Calculated properties

r2SCAN run on Mn at the coincidence interface of Cu(111) with bcc Ta(110), substituting for Cu 3.2 Å from the interface plane, one solute atom per 0.78 nm², matched at 14:10 surface cells, rotated by 10.2°, Ta strained by 3.1% and -2.7% (remark: not checked against measurements; an idealized interface, with no sites tried inside the Ta) finished: energy change on moving the solute from a substitutional site in bulk Cu to the segregation site = -0.09 eV
r2SCAN run on Pd at the coincidence interface of Cu(111) with Ru(0001), substituting on the most compressed Cu site, one solute atom per 0.72 nm², matched at 13:12 surface cells, rotated by 16.1°, Ru strained by -2.7% and -2.7% (remark: not checked against measurements; an idealized interface, with no sites tried inside the Ru) finished: energy change on moving the solute from a substitutional site in bulk Cu to the segregation site = 0.07 eV
r2SCAN run on Si at the Σ13 (320)[001] STGB in fcc Cu, replacing the least crowded copper atom, one solute atom for every 0.69 nm² (remark: this method missed its lab check) finished: energy change on moving the solute from a substitutional site in bulk Cu to the segregation site = 0.15 eV
RPBE run on Cl at the coincidence heterointerface formed by Ta-terminated trigonal Ta2N(0001) and Cu(111), A = 0.72 nm² per solute, coincidence lattice of 13:9 surface meshes, azimuthal rotation 13.9°, Ta2N strained by -1.2% and -1.2% (remark: not checked against measurements; an idealized interface, with no sites tried inside the Ta2N) finished: min E_seg vs. substitutional solute in bulk Cu (E_seg < 0: segregation favored) = -0.30 eV
RPBE run on titanium segregated at the Cu(111)∥C-terminated 3C-SiC(-1-1-1) coincidence interface, A = 0.72 nm² per solute, coincidence lattice of 13:9 surface meshes, azimuthal rotation 13.9°, SiC strained by -1.4% and -1.4% (remark: not checked against measurements; an idealized interface, with no sites tried inside the SiC) finished: min E_seg vs. substitutional solute in bulk Cu (E_seg < 0: segregation favored) = -1.82 eV
PBEsol run on Mg at the Cu(111)/β-Si3N4(0001) coincidence interface, A = 0.50 nm² per solute, coincidence lattice of 9:1 surface meshes, azimuthal rotation 0°, Si3N4 strained by -0.3% and -0.3% (remark: not checked against measurements; an idealized interface, with no sites tried inside the Si3N4) finished: min E_seg vs. substitutional solute in bulk Cu (E_seg < 0: segregation favored) = -0.70 eV
r2SCAN run on Zn at the coincidence interface of Cu(111) with N-terminated TiN(111), substituting on the most compressed Cu site, one solute atom per 0.66 nm², matched at 4:3 surface cells, rotated by 30°, TiN strained by -2.4% and -2.4% (remark: not checked against measurements; an idealized interface, with no sites tried inside the TiN) finished: energy change on moving the solute from a substitutional site in bulk Cu to the segregation site = 0.07 eV
PBEsol run on S segregant at the Ta-terminated Cu(111)/WC-type TaN(0001) coincidence interface, A = 0.66 nm² per solute, coincidence lattice of 4:3 surface meshes, azimuthal rotation 30°, TaN strained by -0.6% and -0.6% (remark: not checked against measurements; an idealized interface, with no sites tried inside the TaN) finished: min E_seg vs. substitutional solute in bulk Cu (E_seg < 0: segregation favored) = -0.90 eV
r2SCAN run on Co at the coincidence interface of Cu(111) with O-terminated α-quartz SiO2(0001), substituting on the most compressed Cu site, one solute atom per 0.66 nm², matched at 4:1 surface cells, rotated by 0°, SiO2 strained by 2.8% and 2.8% (remark: not checked against measurements; an idealized interface, with no sites tried inside the SiO2) finished: energy change on moving the solute from a substitutional site in bulk Cu to the segregation site = -0.05 eV
r²SCAN+rVV10 run on S at the coherent interface of Cu(111) with two sheets of h-BN, most stable interstitial site, one solute atom per 0.66 nm², matched at 1:1 surface cells, rotated by 0°, BN strained by 0.7% and 0.7% (remark: not checked against measurements; an idealized interface, with no sites tried inside the BN) finished: energy change on moving the solute from a substitutional site in bulk Cu to the segregation site = -0.49 eV
r2SCAN run on Cl at the Cu(111)/Al-terminated wurtzite AlN(0001) coincidence interface, substituting on the most compressed Cu site, one solute atom per 0.72 nm², matched at 13:9 surface cells, rotated by 13.9°, AlN strained by -2.2% and -2.2% (remark: not checked against measurements; an idealized interface, with no sites tried inside the AlN) finished: energy change on moving the solute from a substitutional site in bulk Cu to the segregation site = -0.11 eV